Simulation summary

r2SCAN+rVV10 run on α-cristobalite SiO2(101) with 4.9 single silanols per nm², band of the O-H stretch of hydrogen-bonded OH bonded to Si (2 modes per cell) at the reacting site before the step Hf-O-H* + HfCl4 → Hf-O-HfCl3* + HCl (earlier: HfCl4 binds at O-H and loses Cl as HCl, then H2O replaces the grafted group's Cl with OH, releasing HCl (three times)), 1.6 nm² cell finished: average length of the stretching bonds = 0.983 Å, axial component of the bond's Cartesian interatomic force constant = 39.5 eV/Å², H-bond contact distance between H and O = 1.77 Å
GGA-PBEsol run on clean (100) face of silicon with p(2×2)-ordered buckled dimers, band of the Si-N stretch of N bonded to two C and Si (mixed with the motion of the slab's own bonds; one mode per cell) at the reacting site after the step Hf(NEtMe)4 → Hf(NEtMe)3* + NEtMe*, 1.2 nm² per periodic cell (remark: the product may have lower forms) finished: average length of the stretching bonds = 1.750 Å